First-principles data

At the r²SCAN+U level, tetragonal Li₃CuO₃ [No. 136] (spin-paired calculation) shows a shear modulus of 37.5 GPa and a Young's modulus of 98.3 GPa. At the HSE06 fit to orders, Monte Carlo level, monoclinic Dy₂NiMnO₆ [No. 14] (transition: Curie) shows a Curie temperature by the fit to orders in HSE06 of 107 K. At the r²SCAN+rVV10 level, the (011) surface of TeSe [P1] shows a surface energy of 0.27 J/m2. According to r²SCAN+rVV10, rhombohedral SiAsSe₃(0001) [No. 148] has an ionization energy of 5.68 eV.